First-principles data

interface of Ga$_{0.875}$Al$_{0.125}$As with In$_{0.1875}$Ga$_{0.8125}$As$_{0.5}$P$_{0.5}$, coherently strained to (001)-oriented GaAs
functional: HSE06+SOC
band offset CBM(In$_{0.1875}$Ga$_{0.8125}$As$_{0.5}$P$_{0.5}$) − CBM(Al$_{0.125}$Ga$_{0.875}$As): 0.0288 eV
band offset VBM(Al$_{0.125}$Ga$_{0.875}$As) − VBM(In$_{0.1875}$Ga$_{0.8125}$As$_{0.5}$P$_{0.5}$): 0.126 eV
calculated band gap E$_g$ of Ga0.875Al0.125As: 1.44 eV
calculated band gap E$_g$ of In$_{0.1875}$Ga$_{0.8125}$As$_{0.5}$P$_{0.5}$: 1.59 eV

monoclinic HfSe$_3$(001)/hexagonal ZnO(11$\bar{2}$0) heterointerface
functional: r2SCAN+rVV10 with HSE06 band edges
band offset VBM(HfSe$_3$) − VBM(ZnO): 0.800 eV
band offset CBM(HfSe$_3$) − CBM(ZnO): -0.895 eV

film of tetragonal GeO$_2$(100) on orthorhombic SiS$_2$(010)
functional: r2SCAN+rVV10
ideal work of separation: 0.194 J/m2
minimum atom–atom distance between film and substrate: 3.22 Å
interfacial dipole shift: 0.141 eV

film of trigonal MgO$_2$H$_2$(0001) on wurtzite-derived Mg$_2$PN$_3$(100)
functional: r2SCAN+rVV10
ideal work of separation: 1.17 J/m2
minimum atom–atom distance between film and substrate: 1.02 Å
interfacial dipole shift: -1.88 eV

CrB-type NiB(010) on a ferroelectric orthorhombic ZrO$_2$(110) substrate
functional: r2SCAN+rVV10 with HSE06 band edges
remark: this method failed a lab check: a barrier's change between two metals on one substrate
n-type Schottky barrier height: 2.40 eV
p-type Schottky barrier height: 3.10 eV

film of tetragonal Ti$_5$Te$_4$(110) on trigonal CaZn$_2$As$_2$(0001)
functional: r2SCAN+rVV10
minimum atom–atom distance between film and substrate: 2.69 Å
interfacial dipole shift: -0.476 eV

4H-SiC–amorphous Sc$_{0.9}$Ti$_{0.1}$O$_{1.55}$ interface
functional: r2SCAN with hybrid band edges
remark: a learned potential made the glass
band offset VBM(4H-SiC) − VBM(Sc$_{0.9}$Ti$_{0.1}$O$_{1.55}$): 2.22 eV

film of hexagonal MoTe$_2$(0001) on cubic PbSe(100)
functional: r2SCAN+rVV10
ideal work of separation: 0.395 J/m2
minimum atom–atom distance between film and substrate: 3.76 Å
interfacial dipole shift: 0.0268 eV

film of hexagonal Zr(10$\bar{1}$0) on sillenite Bi$_{12}$GeO$_{20}$(100)
functional: r2SCAN+rVV10
remark: this method failed a lab check: work of separation
ideal work of separation: 4.09 J/m2

Sn on InAs(001)
functional: r2SCAN
specific interface energy γ$_i$: 0.178 J/m2

tetragonal Zr$_2$Ni(110) on a cubic CdSe(100) substrate
functional: r2SCAN+rVV10 with HSE06 band edges
remark: this method failed a lab check: a barrier's change between two metals on one substrate
n-type Schottky barrier height: 0.281 eV
p-type Schottky barrier height: 1.11 eV

ilmenite-type CaSnO$_3$(0001)/tetragonal CaHI(001) heterointerface
functional: r2SCAN+rVV10 with HSE06 band edges
band offset VBM(CaSnO$_3$) − VBM(CaHI): 0.680 eV
band offset CBM(CaSnO$_3$) − CBM(CaHI): 1.57 eV